Computed values

When KCaPuCl₆ (space group P3̄1c) is calculated with r²SCAN+U, the Cl 3p-band center vs. VBM (occupied states) is -2.71 eV.